Crystal	Space group	Case	Method	Remark	Result
Mo2TeS3	-	2D sheet	PBE	-	mean distance to the nearest neighbour 2.464 Å; height between the outermost atoms 3.899 Å; lattice constant a 6.508 Å; lattice constant b 11.28 Å; mean distance from Te to its 3 nearest neighbours 2.722 Å
HfSiO4	P-421m	(100) surface, 4.5 Å film	r2SCAN	-	mean distance to the nearest neighbour 1.682 Å; distance between the film's outermost nuclei 4.283 Å; shortest distance between two atoms 1.606 Å
PbI2	Cmce, #64	2D sheet, layer count 3	rev-vdW-DF2	-	mean distance to the nearest neighbour 3.245 Å; height between the outermost atoms 18.30 Å; mean spacing of the layers 7.245 Å
NaAlSSe	R3m, #160	(11-20) slab, 5.4 Å thick	LDA	-	mean distance to the nearest neighbour 2.418 Å; distance between the film's outermost nuclei 4.204 Å; shortest distance between two atoms 2.209 Å
Li3Ga2	R-3m, #166	(0001) slab, 9.2 Å thick	PBEsol	-	mean distance to the nearest neighbour 2.585 Å; distance between the film's outermost nuclei 7.806 Å; shortest distance between two atoms 2.480 Å
TaVC2	P4/mmm, #123	(110) slab, 10.8 Å thick	PBEsol	-	mean distance to the nearest neighbour 2.086 Å; distance between the film's outermost nuclei 8.719 Å; shortest distance between two atoms 1.965 Å
InN	F-43m, #216	(110) slab, 10.6 Å thick	PBEsol	-	mean distance to the nearest neighbour 2.115 Å; distance between the film's outermost nuclei 8.902 Å; shortest distance between two atoms 2.054 Å
Ga4PAs2Sb	Cm, #8	(010) slab, 6.2 Å thick	PBE	-	mean distance to the nearest neighbour 2.454 Å; distance between the film's outermost nuclei 4.894 Å; shortest distance between two atoms 2.343 Å
As4P3I3	Cm	sheet, 4 layers	PBE+D3(BJ)	-	mean distance to the nearest neighbour 2.560 Å; height between the outermost atoms 29.05 Å; mean spacing of the layers 7.675 Å
TaC	-	(001)-cut slab, approximately 13 Å thick, with Zr on the outermost Ta sites	PBE	-	mean distance to the nearest neighbour 2.234 Å; height between the outermost atoms 11.32 Å; distance from a replaced site to the nearest atom of the rest of the film 2.233 Å
Pb3SeTe2	P-3m1, #164	(11-20) slab, 9.1 Å thick	PBE	-	mean distance to the nearest neighbour 2.979 Å; distance between the film's outermost nuclei 7.241 Å; shortest distance between two atoms 2.881 Å
ZrO2	Pca21	(100) surface, 7.9 Å film	PBEsol	-	mean distance to the nearest neighbour 2.021 Å; distance between the film's outermost nuclei 7.170 Å; shortest distance between two atoms 2.015 Å
LuNi2B2C	I4/mmm	(100) surface, 5.2 Å film	PBE	-	mean distance to the nearest neighbour 1.827 Å; distance between the film's outermost nuclei 3.652 Å; shortest distance between two atoms 1.448 Å
GeBi2Se2Te2	R3m, #160	2D sheet, number of layers: 1	rev-vdW-DF2	-	mean distance to the nearest neighbour 2.923 Å; height between the outermost atoms 11.01 Å; lattice constant a 4.185 Å
SrLa	P-6m2, #187	(11-20) slab, 3.9 Å thick	PBEsol	-	mean distance to the nearest neighbour 3.728 Å; distance between the film's outermost nuclei 2.682 Å; shortest distance between two atoms 3.634 Å
Mg2ZnSTe2	P3m1, #156	(11-20) slab, 6.5 Å thick	PBE	-	mean distance to the nearest neighbour 2.546 Å; distance between the film's outermost nuclei 5.002 Å; shortest distance between two atoms 2.331 Å
W2TiVO8	Cmmm, #65	(010) slab, 3.4 Å thick	PBE	doubtful	mean distance to the nearest neighbour 1.931 Å; distance between the film's outermost nuclei 2.602 Å; shortest distance between two atoms 1.927 Å
La2Rh2Cd	P4/mbm, #127	(100) slab, 3.8 Å thick	PBEsol	-	mean distance to the nearest neighbour 2.616 Å; distance between the film's outermost nuclei 2.618 Å; shortest distance between two atoms 2.609 Å
Li4MgHg2Ge	R3m, #160	(11-20) slab, 9.1 Å thick	PBEsol	-	mean distance to the nearest neighbour 2.696 Å; distance between the film's outermost nuclei 7.599 Å; shortest distance between two atoms 2.583 Å
tetragonal AgInSe2	-	(110) slab, 10.9 Å thick	r2SCAN	-	mean distance to the nearest neighbour 2.576 Å; distance between the film's outermost nuclei 9.742 Å; shortest distance between two atoms 2.494 Å
hexagonal La2O3	P-3m1, #164	(10-11) slab, 8.9 Å thick	PBEsol	-	mean distance to the nearest neighbour 2.274 Å; distance between the film's outermost nuclei 7.841 Å; shortest distance between two atoms 2.167 Å
PdNiGe2	Pmn21, #31	(100) slab, 5.3 Å thick	PBE	-	mean distance to the nearest neighbour 2.384 Å; distance between the film's outermost nuclei 3.584 Å; shortest distance between two atoms 2.332 Å
Nb2CP MAX phase	-	(11-20) slab, 6.5 Å thick	r2SCAN	-	mean distance to the nearest neighbour 2.231 Å; distance between the film's outermost nuclei 5.451 Å; shortest distance between two atoms 2.130 Å
monoclinic ZnWO4	-	(001) slab, 10.0 Å thick	PBE	-	mean distance to the nearest neighbour 1.829 Å; distance between the film's outermost nuclei 9.596 Å; shortest distance between two atoms 1.780 Å
InGa2SbAs2	P3m1	(11-20) surface, 4.3 Å film	PBE	-	mean distance to the nearest neighbour 2.517 Å; distance between the film's outermost nuclei 2.886 Å; shortest distance between two atoms 2.445 Å
BiSbTe3	P2/m, #10	2D sheet, layer count 2	PBE+D3(BJ)	-	mean distance to the nearest neighbour 3.044 Å; height between the outermost atoms 17.61 Å; mean spacing of the layers 10.11 Å
Ta3Ge2Si4	C222, #21	(001) slab, 6.6 Å thick	PBEsol	-	mean distance to the nearest neighbour 2.601 Å; distance between the film's outermost nuclei 4.645 Å; shortest distance between two atoms 2.577 Å
AlInN2	R-3m, #166	(11-20) slab, 4.6 Å thick	LDA	-	mean distance to the nearest neighbour 2.064 Å; distance between the film's outermost nuclei 3.358 Å; shortest distance between two atoms 1.973 Å
CaCd2P2	P-3m1, #164	(11-20) slab, 8.6 Å thick	r2SCAN	-	mean distance to the nearest neighbour 2.659 Å; distance between the film's outermost nuclei 6.629 Å; shortest distance between two atoms 2.589 Å
CaRuO3	Pnma, #62	(100) slab, 8.3 Å thick	PBEsol	-	mean distance to the nearest neighbour 1.999 Å; distance between the film's outermost nuclei 7.482 Å; shortest distance between two atoms 1.838 Å
AgCrSe2	R3m	(11-20) surface, 5.6 Å film	PBE	-	mean distance to the nearest neighbour 2.486 Å; distance between the film's outermost nuclei 4.079 Å; shortest distance between two atoms 2.437 Å
MgCuSn	F-43m	(110) surface, 6.6 Å film	PBE	-	mean distance to the nearest neighbour 2.667 Å; distance between the film's outermost nuclei 4.597 Å; shortest distance between two atoms 2.631 Å